Q: What does GGA-PBEsol give for monoclinic SnHf4O9 (tin hafnium oxide) (space group C2)?
A: The calculated energy gap is 3.5 eV.

Q: What does HSE06+BSE give for tetragonal K2TaSCl5 (space group I4mm)?
A: The binding energy of the first direct exciton is 1.733 eV and the first bright exciton energy EX is 2.394 eV.

Task: estimate the r²SCAN result for rhombohedral BaBiO3 (space group R-3) (+2.25% biaxial strain in the (11-20) plane).
Answer: average in-plane stress (σxx + σyy)/2 (tensile > 0) 3.356 GPa

Q: What does MACE-MPA-0 (machine-learned potential) give for monoclinic MgAs2S6 (space group C2/m)?
A: The minimum optical phonon frequency ω_min at the Γ point (imaginary modes negative) is 52.53 1/cm.

Task: estimate the r²SCAN result for InBi (space group P63mc).
Answer: N(E) within ~0.2 eV of EF 0.046 states/eV per atom and energy difference ΔE with respect to the P4/nmm phase -42.60 meV atom⁻¹

Task: estimate the optB86b-vdW result for rhombohedral ZnGePAs (space group R3m) (at 4 GPa).
Answer: calculated energy gap 0.0 eV

Task: estimate the vdW-DF2 result for cubic Mg3GaC (magnesium gallium carbide) (space group Pm-3m) (remark: without LO-TO splitting).
Answer: ω_max(Γ) 511 1/cm

Q: What does LDA give for tetragonal intermetallic Zr8CuRuRh2 (space group I4/mmm)?
A: The formation energy per atom is -0.4 eV atom⁻¹.

Task: estimate the HSE result for Ti4AgSiN2 (space group P-6m2) (remark: without LO-TO splitting).
Answer: ω_max(Γ) 605 1/cm

Q: What does HSE give for rhombohedral ZnInAsSe (space group R3m) (+1% biaxial strain in the (0001) plane)?
A: The calculated lowest direct bandgap is 0.969 eV, the E_strain is 1.745 meV atom⁻¹ and the average in-plane stress (σxx + σyy)/2 (tensile > 0) is 1.191 GPa.

Task: estimate the PET-OMat-S+D3(BJ) (machine-learned potential) result for GeBiTe2Se (space group C2).
Answer: atomic volume 31 Å^3/atom

Task: estimate the MACE-MPA-0 (machine-learned potential) result for hexagonal Nb4VC2N3 (space group P-6m2).
Answer: atomic volume 11 Å^3/atom

Task: estimate the vdW-DF2 result for cubic intermetallic PtAg3 (space group Pm-3m) (at 2 GPa).
Answer: atomic volume 19 Å^3/atom

Q: What does MACE-MPA-0 (machine-learned potential) give for L12 NbRu3?
A: The atomic volume is 15 Å^3/atom.

Task: estimate the SevenNet-0 (machine-learned potential) result for tetragonal NaBaAgGeSe4 (space group I-4) (remark: without LO-TO splitting).
Answer: ω_max(Γ) 236 1/cm

Task: estimate the HSE result for monoclinic MgPbSn4Se6 (magnesium lead tin selenide) (space group P2/m) (+2.4% shear strain between [001] and [010]).
Answer: calculated energy gap 0.0 eV

Task: estimate the HSE result for SrMg2InZn (space group I4mm) (on the lattice of SrMg2InSn).
Answer: N(E) within ~0.2 eV of EF 0.531 states/eV per atom

Task: estimate the GGA-PBEsol result for monoclinic Y2AgAuS4 (yttrium silver gold sulfide) (space group Pm).
Answer: K0 67 GPa

Task: estimate the B3PW91 result for Fr2LuAgI2Br4 (space group I4/mmm).
Answer: calculated energy gap 4.0 eV

Q: What does r²SCAN+D3(BJ) give for Mg2Ga2O5 (space group R3m) (remark: doubtful)?
A: The hole effective mass (harmonic mean over directions) is 2.962 m_0.

Q: What does HSE give for tetragonal SrNi2Si2 (strontium nickel silicide) (space group I4/mmm) (-3.6% biaxial strain in the (001) plane, other dimensions held)?
A: The calculated energy gap is 0.0 eV.

Q: What does PET-MAD-S 1.6 (machine-learned potential) give for Si2CN4 (space group Aea2) (+2.4% uniaxial strain along [100], other dimensions held)?
A: The E_strain is 4.082 meV atom⁻¹ and the uniaxial normal stress (compression negative) is 4.198 GPa.

Q: What does mBEEF give for tetragonal BaRu2SiP (space group I4mm)?
A: The calculated energy gap is 0.0 eV.

Task: estimate the r²SCAN result for tetragonal Na2ZnSnTe4 (sodium zinc tin telluride) (space group I-4) (remark: without LO-TO splitting).
Answer: ω_max(Γ) 186 1/cm